DFT results

compound, space group, system, observed, functional, remark, result
Li2CrO4, Cmcm, -, -, PBEsol, without LO-TO splitting, highest Γ-point phonon frequency 957 cm⁻¹
RbAgO, I4/mmm, -1% biaxial strain in the (100) plane, "unstrained RbAgO (I4/mmm): a = 10.025, c = 5.67 Å", r2SCAN, -, length of lattice vector c 5.743 angstrom; mass density 4.805 g/cm³; average distance from each atom to its closest neighbor 2.308 angstrom; shortest O–neighbor distance in the first coordination shell 2.050 angstrom; d_max from O to its first coordination shell 2.051 angstrom; strain component in the direction normal to (100) 0.809 %
ZrO2, P42/nmc, -0.5% uniaxial strain along [001], "ZrO2 (tetragonal, P42/nmc): smallest direct gap = 5.87 eV (film, nanostructure, 5 nm layers in Al2O3 nanolaminate, Al2O3 absorption subtracted, optical transmission and reflection)", LAK, -, calculated lowest direct bandgap 4.813 eV
RuCo2Ni2Si10, R-3m, -, -, PBE, -, a-axis length 3.802 angstrom; length of lattice vector c 48.27 angstrom; mass density 5.088 g/cm³; average distance from each atom to its closest neighbor 2.313 angstrom; shortest Ni–neighbor distance in the first coordination shell 2.317 angstrom; d_max from Ni to its first coordination shell 2.412 angstrom
Rb2Pd3Te4, Fddd, on the lattice of Rb2Pd3Se4, -, PBE, -, average distance from each atom to its closest neighbor 2.867 angstrom; average distance from the Te site to its 3 nearest neighbors 2.633 angstrom
Fe2Co, Fmmm, -0.75% biaxial strain in the (010) plane, -, MEAM (force field), -, cell volume per atom 11.4 Å³ per atom
LuCu4Al8, I4/mmm, -0.5% biaxial strain in the (001) plane, -, r2SCAN, -, a-axis length 8.667 angstrom; length of lattice vector c 5.072 angstrom; mass density 5.623 g/cm³; average distance from each atom to its closest neighbor 2.599 angstrom; shortest Al–neighbor distance in the first coordination shell 2.526 angstrom; d_max from Al to its first coordination shell 3.162 angstrom
ordered NiGe0.375Si0.625, Pm, -, -, PET-OMat-S (machine-learned potential), -, cell volume per atom 12.7 Å³ per atom
Sr2AuGaO4, P4/mmm, -, -, PBE, -, mean density of states in a window of roughly ±0.2 eV centred on E_F 0.145 states/eV per atom
Ga2AlP3, I-4m2, +1.5% biaxial strain in the (001) plane, -, HSE06@PBE, -, calculated bandgap 2.08 eV
TaWO5, Amm2, -, -, PBEsol, -, mean density of states in a window of roughly ±0.2 eV centred on E_F 0.424 states/eV per atom
ordered Ta0.5Nb0.5Sb, P1, P1 order, -, PET-OMat-S+D3(BJ) (machine-learned potential), -, polycrystalline transverse sound velocity 2.514 km s⁻¹; elastic Debye temperature θ_D 304.1 K
6H-ZnS, -, started as P63mc (form 1), -, Stillinger-Weber (force field), -, elastic stiffness coefficient c44 20.59 GPa
Co2Ni3Si10, I4/mmm, -, -, WC, -, cell volume per atom 12.9 Å³ per atom
ordered Mg0.5Cd0.5S, R3m, -1% biaxial strain in the (0001) plane, -, PBE, -, cell volume per atom 24.2 Å³ per atom
YH2Cl, P6/mmm, -, -, GW (G0W0 from PBE), -, calculated bandgap 1.59 eV